{"compound": "Al3Cu3Pt", "space_group": "R3m", "method": "SevenNet-l3i5 (machine-learned potential)", "remark": "without LO-TO splitting", "highest zone-center phonon frequency [cm⁻¹]": 347}
{"compound": "InNi2Ti2", "space_group": "P4/mbm", "method": "OFR2", "volume [Å³ per atom]": 14.5}
{"compound": "Ba5Bi4", "space_group": "Cmce", "system": "at 1 GPa", "method": "CHGNet 0.3.0 (machine-learned potential)", "volume [Å³ per atom]": 43.1}
{"compound": "SnBa5S6", "space_group": "C2/m", "system": "(100) plane strained biaxially by +3%, remaining dimensions unchanged", "method": "r2SCAN", "remark": "doubtful: two programs disagree under PBEsol", "energy relative to the unstrained cell [meV/atom]": 16.71}
{"compound": "WYN3", "space_group": "P21/m", "method": "PBEsol", "elastic Debye temperature [K]": 330.8}
{"compound": "Cr2Sr3N8", "space_group": "R-3m", "method": "r2SCAN", "spin polarisation near the Fermi level [%]": -92.49, "largest spin moment on one atom [μB]": 0.852}
{"compound": "Nb2Al", "space_group": "I4/mmm", "system": "on the lattice of Nb2In", "method": "PBEsol", "bulk modulus [GPa]": 95}
{"compound": "Sr4P2ClI", "space_group": "R-3m", "method": "M06-HF", "computed smallest direct gap [eV]": 5.794}
{"compound": "ScV2B6", "space_group": "P63/mmc", "method": "PBEsol", "volume [Å³ per atom]": 8.3}
{"compound": "FePd2PtNi4", "space_group": "Pmmm", "method": "HISS", "net magnetic moment [μB per atom]": 0.96}
{"compound": "AuCaAs", "space_group": "P-6m2", "system": "ε_[1-100] = +2.4%, uniaxial", "method": "PBEsol", "volume [Å³ per atom]": 22.4}
{"compound": "Pt14CrNb", "space_group": "P-1", "method": "HSE06", "density of states within about 0.4 eV of the Fermi level [states/eV per atom]": 0.670, "spin polarisation near the Fermi level [%]": 14.23, "largest spin moment on one atom [μB]": 3.302}
{"compound": "Co2Np", "space_group": "Fd-3m", "system": "biaxially strained by +2.25% in the (001) plane", "method": "LDA", "net magnetic moment [μB per atom]": 0.62}
{"compound": "LaYSbP", "space_group": "R3m", "method": "PBEsol", "elastic constant C13 [GPa]": 55.59, "elastic constant C33 [GPa]": 110.0, "elastic constant C44 [GPa]": 60.13, "Poisson's ratio (Hill average)": 0.266, "longitudinal speed of sound in a polycrystal [km/s]": 4.648, "transverse speed of sound in a polycrystal [km/s]": 2.624}
{"compound": "Sn4Pt", "space_group": "P3121", "method": "rev-vdW-DF2", "density of states within about 0.4 eV of the Fermi level [states/eV per atom]": 0.400}
{"compound": "AcLi2NaP2", "space_group": "P-3m1", "system": "ε_[0001] = -0.8%, uniaxial", "method": "HSE06", "onset of strong absorption (10 per μm) [eV]": 2.215, "reflectance at 589 nm [%]": 31.61, "refractive index at 589 nm": 3.536, "extinction coefficient at 589 nm": 0.328, "refractive index at 193 nm": 2.099, "extinction coefficient at 193 nm": 2.324}